When the reaction Ni(CH2CHCH2)(Cp)* → Ni(Cp)* + CH2CHCH2* on Ni/Si-terminated NiSi(111) is calculated with r2SCAN+rVV10//rev-vdW-DF2 (remark: this method puts whole depositions too far uphill), the surface reaction energy ΔE, each adsorbate in its own cell is -2.92 eV.

We ran r2SCAN on HSE06 geometries on Fe on Al's site in alpha-Al2O3 (space group R-3c) (charge 0, spin 5/2, about C3 symmetry, nucleus: Al with 6 O at 1.85 to 1.98 Å, 3.47 Å from the atom with the most spin, mean of 3 alike) (remark: the isotropic part lacks core polarization) and found that its isotropic component of the aluminum-27 hyperfine interaction is 1.18 MHz and its ²⁷Al anisotropic hyperfine constant b (A∥ = a + 2b) is 0.59 MHz.

When SiI$_4$ on α-cristobalite SiO$_2$(101) with 4.9 single silanols per nm² (molecular adsorbate, areal density 0.61 nm⁻²) is calculated with r2SCAN+rVV10, the energy cost of deforming the surface to its adsorbed geometry is 0.13 eV, the E(adsorbate in adsorbed geometry) − E(relaxed free adsorbate) is 0.01 eV, the adsorbate-slab interaction energy, excluding deformation energies is -0.78 eV, the nonlocal dispersion contribution to the adsorption energy is -0.41 eV, the zero-point energy change upon adsorption (ΔZPE) is 0.01 eV and the highest harmonic ν̃ of the adsorbate is 411 cm⁻¹.

When SiMe3(NEt2) adsorbed on bare θ-TaN(0001), ending in Ta (coverage 1.12 per nm², reacted: split into SiC6H16N (on Ta), CH2 (on Ta) and H (on Ta), 1 Si-C and 1 C-H bonds opened) is calculated with vdW-DF2 (remark: the same calculation in r2SCAN+rVV10 missed its lab check; the surface is metastable, as it has a lower form; other products may be lower), the reactive adsorption energy from the gas (negative if exothermic) is -2.15 eV.

We ran r2SCAN meta-GGA on an O atom (bonded to 1 In, 1 Ga and 2 Zn; 3.70 Å from the defect) at an O vacancy holding two H (charge +2; as one H on metal and a hydroxyl; the missing O was bonded to 2 In and 2 Ga; nearest metals Ga at 1.8 Å, In at 2.0 Å, Ga at 2.4 Å, In at 2.6 Å and In at 3.7 Å) in amorphous InGaZnO4 (cooled at 270 K/ps) (remark: such values missed their lab check; a learned potential made the glass) and found that its ¹⁷O C_Q is 2.74 MHz and its η (EFG) is 0.58.

We ran r2SCAN+rVV10//rev-vdW-DF2 on dissociation of adsorbed CH into C* and H* on Ru(10$\bar{1}$1) (remark: the same calculation in rev-vdW-DF2 missed its lab check) and found that its E$_a$ from the adsorbed reactant is 0.88 eV.

We ran PBEsol ΔSCF on r2SCAN+rVV10 geometries on a surface Hf atom (bonded to 6 O, and to F of the adsorbate; 1.4 Å below the adsorbate-free surface's top heavy atom; one of 2 alike) beside reacted WF6 (split into F5W (on Hf and O) and F (on Hf)) on bare monoclinic HfO2(-111) (coverage 0.76 per nm²) (remark: its lab check passed, but had no case like this; other products may be lower; less sure for a transition metal in a compound) and found that its Hf 4f7/2 core-level shift with respect to the substrate line is 0.11 eV.

We ran CCSD(T)//ωB97X-D3(BJ) on the gas-phase dissociative ionization e⁻ + Si(SH)4 → Si(SH)3⁺ + SH + 2 e⁻ (remark: not checked against measurements) and found that its thermodynamic energy threshold E$_{thr}$ at 0 K is 10.36 eV.

When Nb on B's site in free-standing monolayer h-BN is calculated with r2SCAN+rVV10 with spin–orbit coupling (remark: the conduction band edge is a weakly bound state; such values missed their lab check), the (2+/+) defect level below the bottom of the conduction band is 6.88 eV, the (+/0) defect level below the bottom of the conduction band is 3.78 eV and the (0/-) defect level below the bottom of the conduction band is 1.05 eV.

We ran r2SCAN meta-GGA on an O atom (bonded to 1 In and 2 Ga; 2.78 Å from the defect) at an O vacancy holding one H (charge -1; as H on metal; the missing O was bonded to 2 In and 1 Ga; nearest metals Ga at 1.8 Å, In at 2.2 Å, In at 2.4 Å, Ga at 3.4 Å and Zn at 3.5 Å) in a-InGaZnO (In:Ga:Zn = 3:1:2) (remark: not checked against measurements; a learned potential made the glass; it may ionize in a larger cell; metals trap two of the electrons, and in HSE06 such forms are almost never as stable as charge +1; without the cell's charged background, about 0.2 eV higher per unit of positive charge; with the core hole its sign may differ) and found that its O 1s BE shift (initial state only) vs. mean O BE of the defect-free film is 0.28 eV and its O 1s binding energy shift in the initial-state approximation, relative to the same atom without the defect is -0.16 eV.

We ran transition-state theory on r2SCAN+rVV10 on the reaction Si-N + HF → Si-F + H-N of one molecule with one Si-N bond in amorphous Si2N2O (at one 1.75 Å bond picked as typical, with the attacked Si bonded to 1 O and 3 N, and the leaving N to 3 Si at angles of 87° and 134° to the bond) (remark: not checked against measurements; a learned potential made the glass; other bonds change too; the highest of 3 saddles; no tunnelling or back reaction) and found that its log10(A/s⁻¹) at 25 °C (ZPE term included in A) is 13.3, its log₁₀ k (k in s⁻¹, from the reactant complex, 400 °C) is -2.9, its log10(r/s⁻¹) for the per-bond rate r at 400 °C and an equilibrium gas pressure of 1 bar is -5.6, its log10(A/s⁻¹) at 400 °C (ZPE term included in A) is 12.5, its log₁₀ k (k in s⁻¹, from the reactant complex, 900 °C) is 3.3 and its log10(r/s⁻¹) for the per-bond rate r at 900 °C and an equilibrium gas pressure of 1 bar is -0.9.

When Mo(PF$_3$)$_6$(ads) → Mo(PF$_3$)$_5$(ads) + PF$_3$(ads) on Mo$_3$Si(110) with Si termination is calculated with harmonic transition-state theory on rev-vdW-DF2 (remark: this method missed its lab check on barriers), the log10 k$_f$(200 °C) in s⁻¹ is -0.6, the log10 k$_f$(300 °C) in s⁻¹ is 1.9, the log10 k$_f$(400 °C) in s⁻¹ is 3.6 and the log10 of the reaction probability per incident gas molecule at 300 °C is -12.7.

We ran B2GP-PLYP-D3(BJ)//ωB97X-D3(BJ) on gaseous Hf(SiMe3)(OMe)3 (name: trimethoxo(trimethylsilyl)hafnium) (remark: not checked against measurements; the ion is at best metastable) and found that its anion VDE is 0.60 eV.

We ran r2SCAN + Boltzmann transport on bcc Mo(211) with one adsorbed Cl atom per cell (146 Å² surface cell) (remark: this method missed its lab check) and found that its diffusivity of surface scattering, 1 - p (0 if perfectly specular) is 0.467, its resistivity increase due to surface scattering times film thickness, per surface, for thick films, averaged over the direction of current flow is 5.35 μΩ cm nm, its one surface's contribution to (ρ − ρ$_0$)d in a thick film with current along [1$\bar{1}$$\bar{1}$] is 4.54 μΩ cm nm, its one surface's contribution to (ρ − ρ$_0$)d in a thick film with current along [01$\bar{1}$] is 6.17 μΩ cm nm, its diffuse electron scattering cross section per defect is 12.2 Å² and its increase in ρt over the clean surface, normalized to 1 defect per nm² is 1.40 μΩ cm nm.

We ran r2SCAN meta-GGA on the fluorine–aluminum complex (F$_{\mathrm{i}}$–Al$_{\mathrm{Ga}}$) in α-gallium mononitride (charge +1, atom: F with 1 N at 1.54 Å and 1 Al at 1.79 Å, part of the defect) and found that its ground-state Bader charge of F is -0.61 e.

When the reaction CHNH* → CNH* + H* on N/Ti-terminated TiN(100) is calculated with optB88-vdW//rev-vdW-DF2 (remark: not checked against measurements), the surface reaction energy ΔE, each adsorbate in its own cell is 1.23 eV.